Calculated properties

Q: What does r2SCAN give for α-Ga2O3 (R-3c) with Cl on 1.04% of the O sites (6.5×10²⁰ cm⁻³) (periodic array of neutral dopants, at the undoped r2SCAN lattice, no spin-orbit coupling) (remark: not checked against measurements)?
A: The rms electron–impurity matrix element times supercell volume at momentum transfer 0.59 Å⁻¹, 1.04 eV from the band edge is 29 eV Å³.

Task: estimate the LAK on r2SCAN geometries result for the F-43m InSb host with selenium incorporated at 3.12% of the antimony lattice positions (4.5×10²⁰ cm⁻³) (periodically arranged neutral impurities, cell dimensions from r2SCAN+rVV10 for the undoped crystal, no spin-orbit interaction) (remark: not checked against measurements).
Answer: rms electron–impurity matrix element times supercell volume at momentum transfer 0.83 Å⁻¹, 0.74 eV from the band edge 240 eV Å³

Task: estimate the r2SCAN result for the F-43m GaAs host with yttrium incorporated at 1.56% of the gallium lattice positions (3.4×10²⁰ cm⁻³) (neutral dopants in a periodic supercell, undoped r2SCAN lattice parameters, without SOC) (remark: not checked against measurements).
Answer: rms electron–impurity matrix element times supercell volume at momentum transfer 0.96 Å⁻¹, 0.43 eV from the band edge 53 eV Å³

Q: What does r2SCAN give for lead-doped Si$_{3}$Ge (P-4m2) containing 3.8×10²⁰ cm⁻³ of substitutional Pb_Si (1.04% of that sublattice) (ordered alloy, periodic neutral dopants, site beside 2 Si and 2 Ge, undoped r2SCAN lattice, site symmetry mm2, no SOC) (remark: not checked against measurements; another form is close in energy, and other methods may prefer it)?
A: The rms electron–impurity matrix element times supercell volume at momentum transfer 0.57 Å⁻¹, 0.21 eV from the band edge is 38 eV Å³.

Task: estimate the TASK on r2SCAN geometries result for SnO2 (P42/mnm) with I on 3.12% of the O sites (1.7×10²¹ cm⁻³) (periodic array of neutral dopants, at the undoped r2SCAN lattice, site symmetry m, no spin-orbit coupling) (remark: not checked against measurements; the host is distorted throughout the cell; another form is close in energy, and other methods may prefer it).
Answer: rms electron–impurity matrix element times supercell volume at momentum transfer 0.82 Å⁻¹, 1.90 eV from the band edge 45 eV Å³

Q: What does LAK on r2SCAN geometries give for GaN:Al (P6₃mc) with [Al] = 6.1×10²⁰ cm⁻³ (1.39% of Ga sites) (neutral dopants in a periodic supercell, undoped r2SCAN lattice parameters, without SOC) (remark: not checked against measurements)?
A: The rms electron–impurity matrix element times supercell volume at momentum transfer 0.40 Å⁻¹, 0.65 eV from the band edge is 25 eV Å³.

Task: estimate the TASK on r2SCAN geometries result for anatase-phase TiO$_{2}$ (space group I41/amd) with 1.56% of the Ti atoms replaced by Sn (4.6×10²⁰ cm⁻³) (neutral dopants in a periodic supercell, undoped r2SCAN lattice parameters, without SOC) (remark: not checked against measurements).
Answer: rms electron–impurity matrix element times supercell volume at momentum transfer 0.66 Å⁻¹, 0.12 eV from the band edge 58 eV Å³

Task: estimate the LAK on r2SCAN geometries result for Al-doped GaN (P63mc, 2.78% of Ga sites substituted, 1.2×10²¹ cm⁻³) (neutral dopants in a periodic supercell, undoped r2SCAN lattice parameters, without SOC) (remark: not checked against measurements).
Answer: rms electron–impurity matrix element times supercell volume at momentum transfer 0.61 Å⁻¹, 1.21 eV from the band edge 19 eV Å³